Q: What does DFT (r2SCAN) give for Ba₂YCu₂CoO₇(010) (Pmmm) (Cu₂CoO₄ termination above Ba₂YO₃ and, on the other side, Ba₂YO₃ termination above Cu₂CoO₄)?
A: The γ_avg is 1.05 J m⁻² and the tensile surface stress averaged over both faces and all in-plane directions is 2.3 N/m.

Q: What does DFT (r2SCAN) give for Fe₇Al₁₂(010) (P-1) (Al termination above FeAl and, on the other side, Al termination above Fe, Al, Al and Fe)?
A: The γ_avg is 1.80 J m⁻² and the tensile surface stress averaged over both faces and all in-plane directions is 1.7 N/m.

Task: estimate the r²SCAN+rVV10 result for the (001) surface of Ba2Pd3AuSb4 (P-4m2) (ending in half a plane of Ba over Sb and, on the other side, ending in half a plane of Ba over Pd).
Answer: γ_avg 1.10 J m⁻² and tensile surface stress averaged over both faces and all in-plane directions -0.2 N/m

Task: estimate the DFT (r2SCAN) result for Cu₂BeSiS₄(101) (I-42m) (a half layer of Be termination above S).
Answer: γ_avg 0.58 J m⁻² and tensile surface stress averaged over both faces and all in-plane directions -0.6 N/m